We ran r2SCAN-D4//ωB97X-D3(BJ) on the gas-phase dissociative ionization e⁻ + NEt2 → NEt + C2H5⁺ + 2 e⁻ (parent molecule: diethylaminyl radical) (remark: not checked against measurements) and found that its thermochemical onset at 0 K is 11.21 eV.
When a single Ga dopant replacing a host atom 3.8 Å under the Ir(100) surface is calculated with RPBE on rescaled rev-vdW-DF2 geometries (remark: the same calculation in rev-vdW-DF2 missed its lab check on pure metals; the real surface reconstructs, unlike this one), the ΔE_sub (Ga from GaH3(g) − 3/2 H2(g), Ir to Ir(s)) is -1.39 eV.
When an O atom (of a hydroxyl; neighbours In at 2.14 Å (which has 6 O), In at 2.19 Å (6 O); H at 0.979 Å; 0.98 Å from the defect) at interstitial H (charge -1; as a hydroxyl; nearest metals Zn at 2.2 Å, In at 2.4 Å, In at 2.6 Å, In at 2.7 Å and Ga at 3.0 Å) in a-InGaZnO (In:Ga:Zn = 3:1:2) is calculated with HSE06 ΔSCF on r2SCAN geometries (remark: a learned potential made the glass; metals trap two of the electrons, and in HSE06 such forms are almost never as stable as charge +1; without the cell's charged background, about 0.2 eV higher per unit of positive charge), the O 1s core-level shift (CLS) from the mean O binding energy in the pristine film is 0.49 eV.
When interstitially incorporated Mo in amorphous Al2O3 (charge 0 e, most stable site in each amorphous cell, cell-averaged) is calculated with DFT-r2SCAN (remark: a learned potential made the glass), the atoms-in-molecules (AIM) charge on Mo is 0.47 e and the M_tot is 3.5 μB.
When the asymmetric 48.9° grain boundary (1 -4 0)/(-10 -2 7) (Σ51) in L12 Zr3Al is calculated with DFT-r2SCAN (remark: not checked against measurements; may depend on the cell's size), the grain-boundary energy γGB is 1.03 J/m^2.
When C2H4(a) → CH2CH(a) + H(a) on the Si-terminated (110) face of Mo5Si3 is calculated with optB88-vdW//rev-vdW-DF2 (remark: the same calculation in rev-vdW-DF2 missed its lab check), the Ea from the adsorbed reactant is 0.85 eV and the transition-state energy relative to the gas-phase reactant is -0.57 eV.
We ran transition-state theory on optB88-vdW//r2SCAN+rVV10 on the reaction [C4H9O3P]H* + Hf(NEtMe)4 → [C4H9O3P]Hf(NEtMe)3* + HNEtMe (Hf(NEtMe)4 = tetrakis(ethylmethylamido)hafnium) at a full inhibitor layer of butylphosphonic acid (bound by BuPO3H2 + OH* → PC4H10O3* + H2O; 3.4 per nm²) on amorphous SiO2 surface with an OH density of 4.1 nm⁻² (cell footprint 1.45 nm², gas pressure set to 10 Pa) (remark: not checked against measurements; from a constrained structure, not a true saddle; one patch of a glass that a learned potential made; the slab has a lower form; the top may be a constrained point on the way into the layer; with estimated vibrations) and found that its Arrhenius activation energy at 250 °C, relative to the adsorbed state is 0.79 eV, its decadic logarithm of the rate coefficient in s⁻¹ for reaction out of the adsorbed state at 250 °C is 1.5 and its log10 of the reactive sticking probability at 250 °C is -6.8.
When the BCl3 + N2H4 → BCl2NHNH2 + HCl protolysis transition state in the gas phase (via the spin-singlet route) is calculated with ωB97X-D3(BJ), the modulus of the imaginary frequency ω‡ is 775 cm^-1 and the net Hirshfeld charge on the first reactant moiety is -0.27 e.
When a N_O-N_O pair in monoclinic InGaZnO4 (indium gallium zinc oxide) [P2/m, no. 10] (Ga and Zn ordered in rows, charge +3, spin 1/2, on the O site with 2 Ga and 2 Zn at a mean 1.99 Å and the O site with 1 Ga and 3 In at a mean 2.15 Å, about Cs symmetry, nucleus: O with 2 Ga at 1.83 to 1.89 Å and 2 Zn at 2.12 to 2.13 Å, 4.02 Å from the atom with the most spin) is calculated with DFT-HSE06, the ¹⁷O Fermi contact term is -4.45 MHz, the electron–nuclear dipolar coupling constant T for ¹⁷O (A∥ = A_iso + 2T) is -2.88 MHz, the CQ(¹⁷O) is -2.78 MHz, the EFG asymmetry parameter η is 0.54, the site spin magnetisation (Voronoi-cell integration) is 0.015 electrons and the s-orbital spin population in the atom's PAW sphere is 0.001 electrons.
When gaseous Ti(vinyl)Cl3 (name: trichloro(vinyl)titanium) is calculated with ωB97X-D3(BJ), the Hirshfeld charge q(Ti) is 0.45 e, the Hirshfeld charge on the vinyl group is -0.06 e and the Hirshfeld charge per Cl atom is -0.13 e.
We ran scalar-relativistic CCSD(T) on an isolated system of one neutral zirconium atom and one neutral tellurium atom (most stable electronic state found within the spin-unrestricted approach) (remark: unlike r2SCAN's) and found that its net number of unpaired spins at a separation of 1.6 Å is 2, its net number of unpaired spins at a separation of 1.8 Å is 0.00, its net number of unpaired spins at a separation of 2 Å is 0.00, its net number of unpaired spins at a separation of 2.2 Å is 0.00 and its net number of unpaired spins at a separation of 2.4 Å is 0.00.
When 6-atom copper cluster on the (111) surface of aluminum (not reacted with the substrate) is calculated with r2SCAN+rVV10 (remark: this method missed its lab check), the energy of the heaped or upright form less the flat-lying form is 0.64 eV.
When the first transition state in the aqueous oxidation of the Si-Si bond of Si(OH)2F-SiH3 (a cluster model of silicon) by peracetic acid (3 further explicit waters, etchant at 1 mol/L, multistep oxidation; at this point: Si-O forms and 2 H transfers) is calculated with B3LYP-D4/C-PCM, the silicon–silicon separation along the bond to the leaving group is 2.354 Å, the modulus of the imaginary frequency ωi is 482 cm^-1, the bond-forming Si–O distance is 1.987 Å and the entering group–reaction centre–leaving group angle is 90 deg.
When 6.25 cat.% Al-doped tetragonal ZrO2 (P42/nmc) with 1.56% compensating plus 3.12% uncompensated vacancies on the O sites (no applied stress, one SQS realization with cell contents Zr30Al2O61) is calculated with DFT (LDA) (remark: not checked against measurements), the ε∞ (mean) is 6.06.
When a free-standing 0.37 nm thick (101) film of Mo2N [I41/amd] (6 atomic layers, both faces Mo-terminated and cut 0.94 Å above the next Mo/N layer) is calculated with DFT-r2SCAN (remark: not checked against measurements; magnetic here, unlike the bulk, perhaps spuriously), the energy per atom relative to the bulk crystal at 0 K is 1.165 eV/atom and the energy relative to bulk, normalised to the nominal surface area (T = 0 K) is 2.92 J/m^2.
We ran HSE06 on r2SCAN geometries on an O atom (bonded to 4 In; 3.67 Å from the defect) at an O vacancy (charge 0; the missing O was bonded to 4 In; nearest metals In at 1.7 Å, In at 2.1 Å, In at 2.5 Å, In at 2.6 Å and Ga at 3.8 Å) in amorphous InGaO_x (In/Ga = 1/1) (remark: such values missed their lab check; a learned potential made the glass; includes a lasting rearrangement of the glass) and found that its C_Q(¹⁷O) is 1.98 MHz.
We ran PBEsol ΔSCF on r2SCAN+rVV10 geometries on a C atom (bonded to 3 H and Si; one of 3 alike) of intact adsorbed SiMe3(OEt) on pristine ruthenium (0001) substrate (coverage = 0.99/nm2) (remark: its lab check passed, but had no case like this; at best metastable, as a reacted form is lower; the hole is probably overscreened in this small cell; a charge-transfer final state, so the main line may lie higher) and found that its carbon 1s electron binding energy below the Fermi level after calibration against a single experimental peak is 285.02 eV.
When the reaction Ti-O + H2 → Ti-H + H-O of one molecule with one Ti-O bond in TiO2 with an amorphous structure (scission of a representative 1.92 Å bond, with 6 O around the attacked titanium and 3 Ti around the leaving oxygen, whose other bonds lie 97° and 155° from it) is calculated with r2SCAN+rVV10 (remark: a learned potential made the glass; other bonds change too), the ΔE_ZPE (free gas + empty glass → pre-reactive complex) is 0.19 eV.
We ran r2SCAN+rVV10 on tricarbonyl(2,3-dimethylbutadiene)ruthenium adsorbed on Mo(110), with half a layer of O in threefold hollows (2×1) (coverage 0.89 per nm², reacted: split into RuC8H10O2 (on Mo and O) and CO (on Mo), 1 Ru-C bond opened) (remark: not checked against measurements; other products may be lower) and found that its ΔE_ads, reactive, from the gas phase (exothermic < 0) is -2.00 eV.
When rutile TiO2 with 2 Sc for Ti and 1 O vacancy in 16 formula units (lowest arrangement found, stress-free, space group P1, the ideal rutile cell's axes a ≤ b, single domain at 0 K and fixed strain) is calculated with DFT-PBEsol (remark: the same calculation in r2SCAN+rVV10 missed its lab check; the rutile cell can't hold a distortion that may lower it; a very soft mode makes the permittivity uncertain along one axis; the cell is polar, so this may be a frozen ferroelectric's response; undoped rutile TiO2 comes out much too soft), the smallest principal value of the zero-frequency dielectric tensor is 37.7, the middle eigenvalue of the static dielectric tensor is 105 and the static dielectric constant κ along the highest-permittivity principal axis is 361.
When the reaction CHNC(CH3)NC* + O* → CNC(CH3)NC* + OH* on Ni(111) is calculated with rev-vdW-DF2 (remark: this method missed its lab check), the Ea relative to separately adsorbed reactants is 1.06 eV.
We ran PBE0-D3(BJ)//ωB97X-D3(BJ) on gaseous Hf(MeCp) (name: (methylcyclopentadienyl)hafnium) (remark: not checked against measurements; a ground state's spin is unsure) and found that its adiabatic ionization potential is 5.79 eV.
When an ordered monolayer of the thiol C11H25NS (R-SH → RS* + H*, R = 11-aminoundecyl, H* on a surface anion) on bare (0001) surface of α-Al2O3 is calculated with optB88-vdW on rev-vdW-DF2 geometries (remark: not checked against measurements; a small difference, which magnifies errors), the ΔE_rxn per additional molecule for a coverage change from 2.56 to 3.41 nm⁻² (exothermic if negative) is -2.8 eV and the ΔE_rxn per additional molecule for a coverage change from 3.41 to 5.11 nm⁻² (exothermic if negative) is -2.8 eV.
When a C dangling bond (backed by three Si) near the interface of SiO2 on the polar faces of 4H-SiC (0.8 Å into the 4H-SiC from interface 2, the C face, (000-1), of 4H-SiC against SiO2, total charge 0, reaction: C• + H2 → C-H + H) is calculated with DFT-r2SCAN (remark: one path at one site in one model; the same calculation in HSE06 missed its lab check), the Ea (forward) is 0.16 eV.